Simulation summary

Formula	Space group	System	Theory	Remark	Result
LiCu<sub>3</sub>	No. 139	(101)-oriented surface	r2SCAN	-	E<sub>surf</sub> 1.3 J/m^2
CaNi3Al2	P6/mmm	(11-21) surface, no spin	r2SCAN	-	E<sub>surf</sub> 1.6 J/m^2
Ca2OsAl3	P63/mmc	(11-20) surface	r2SCAN	-	work function Φ 3.6 eV
CrTe8Se7O32	P1	-	r2SCAN	-	heat of formation -1.0 eV/atom
Cu<sub>2</sub>MgSiS<sub>4</sub>	No. 31	Fe<sub>i</sub> defect	r2SCAN, against HSE06's band edges	-	donor CTL below the CB minimum 1.40 eV; acceptor energy level E<sub>A</sub> measured from the top of the valence band 2.66 eV; deepest defect energy level (above the VBM or below the CBM, whichever is closer) 1.40 eV
gold diantimonide (AuSb<sub>2</sub>)	No. 15	-	r2SCAN	-	incompressibility 53 GPa
La2Fe2Ge2N	C2/m	-	r2SCAN	-	site magnetic moment (max.) 2.45 μ_B; magnetisation μ<sub>0M</sub> 0.00 T; Fermi-level spin polarization magnitude 0.00 %; E(lowest non-FM order) − E(FM) -136 meV per magnetic atom
ZnGaAsS	No. 160	C<sub>As</sub> defect	a hydrogen-like model (on r2SCAN's band mass)	a hydrogen-like estimate	acceptor energy level E<sub>A</sub> measured from the top of the valence band 0.04 eV; deepest defect energy level (above the VBM or below the CBM, whichever is closer) 0.04 eV
ErIrO<sub>4</sub>	No. 14	V<sub>O</sub><sup>0</sup> defect, O-rich chemical potentials	r2SCAN	-	defect formation energy 2.8 eV
La<sub>4</sub>Nd<sub>4</sub>O<sub>7</sub>S<sub>4</sub>	No. 8	(201)-oriented surface	r2SCAN	-	E<sub>surf</sub> 0.7 J/m^2
Hf<sub>5</sub>Si<sub>3</sub>N	No. 193	(11-22)-oriented surface	r2SCAN	on (11−22), O next to Hf, H to N	r2SCAN dissociative adsorption energy of H<sub>2</sub>O (adjacent fragments) -2.20 eV
Zr5ZnSb3	P63/mcm	-	r2SCAN	-	mass per unit volume 7.80 g/cm³; signed distance to the hull of all other phases (positive above) -65 meV atom⁻¹; cohesion energy 4.99 eV/atom; density of states at the Fermi level 0.42 per eV per atom
zircon scandium orthovanadate	-	Zn<sub>Sc</sub> defect	r2SCAN, against HSE06's band edges	-	donor CTL below the CB minimum 3.24 eV; acceptor energy level E<sub>A</sub> measured from the top of the valence band 0.92 eV; deepest defect energy level (above the VBM or below the CBM, whichever is closer) 0.92 eV; peak emission energy E<sub>em</sub> of the defect 2.75 eV; classical capture barrier height in the configuration coordinate diagram 2.78 eV
LiTa<sub>6</sub>O<sub>15</sub>	No. 26	-	r2SCAN	-	mass per unit volume 7.57 g/cm³; signed distance to the hull of all other phases (positive above) 91 meV atom⁻¹; cohesion energy 7.13 eV/atom; density of states at the Fermi level 0.02 per eV per atom
ordered GaAs<sub>0.25</sub>P<sub>0.75</sub>	No. 38	(100)-oriented surface	r2SCAN+rVV10	-	E<sub>surf</sub> 1.0 J/m^2
Ag<sub>2</sub>InGaTe<sub>2</sub>Se<sub>2</sub>	No. 5	O<sub>i</sub> defect	the study of a defect (r2SCAN+rVV10, against HSE06's band edges)	-	ΔE<sub>f</sub> of the defect at midgap under optimal growth conditions for its formation 1.69 eV; formation energy of the interstitial with the Fermi level at midgap, referenced to the pure element -1.07 eV
V12PtGe3	Pmmm	-	r2SCAN	-	heat of formation -0.4 eV/atom
Ti<sub>3</sub>Ge	No. 63	spin-unpolarized	r2SCAN+rVV10	-	cell volume per atom 16 Å3/atom
Fe3Ir8	C2/m	(31-2) surface	RPBE	-	RPBE-calculated hydrogen adsorption energy ΔE_H* -0.47 eV; RPBE-calculated oxygen adsorption energy ΔE_O* 0.21 eV; DFT-RPBE ΔΔE_ads(H − O) -0.69 eV
La<sub>3</sub>Mg<sub>7</sub>In<sub>4</sub>	No. 71	-	r2SCAN	-	incompressibility 45 GPa
CuAuSn	I4/mmm	(112) surface	r2SCAN	-	work function Φ 4.5 eV
ZrNb<sub>5</sub>C<sub>6</sub>	No. 12	-	r2SCAN	-	H adsorption energy (r2SCAN) 0.17 eV; Cl adsorption energy (r2SCAN) -1.59 eV; E<sub>ads</sub>(H) − E<sub>ads</sub>(Cl) (r2SCAN) 1.76 eV
LaZrSbO6	P312	-	HSE06	-	calculated lowest direct bandgap 5.10 eV
Na<sub>2</sub>Pt<sub>3</sub>Ga	No. 166	-	r2SCAN	-	cell volume per atom 17 Å3/atom
Cs<sub>3</sub>PbCu<sub>4</sub>(SO<sub>4</sub>)<sub>8</sub>	No. 1	-	r2SCAN+U	-	calculated E<sub>g</sub> 0.4 eV
Hg<sub>2</sub>CdTe<sub>2</sub>S	No. 156	-	r2SCAN+rVV10	-	heat of formation -0.3 eV/atom
BaIn<sub>2</sub>	No. 74	-	r2SCAN+rVV10	-	incompressibility 37 GPa
La<sub>8</sub>Sn<sub>5</sub>Bi	No. 82	(110)-oriented surface	r2SCAN+rVV10	-	E<sub>surf</sub> 1.1 J/m^2
Nb<sub>8</sub>Mn	No. 139	-	r2SCAN	-	modulus of rigidity 37 GPa; elastic modulus (E) 103 GPa
MgCd<sub>2</sub>S<sub>3</sub>	No. 36	-	HSE06	-	calculated lowest direct bandgap 2.93 eV; calculated SOC-corrected band gap 2.91 eV; mass per unit volume 3.90 g/cm³; signed distance to the hull of all other phases (positive above) 5 meV atom⁻¹
theta-tantalum(III) nitride	No. 187	-	r2SCAN	-	net magnetic moment μ 0.0 μ_B/atom
Mg<sub>15</sub>Zn<sub>16</sub>SnS<sub>32</sub>	No. 119	-	r2SCANh	-	net magnetic moment μ 0.0 μ_B/atom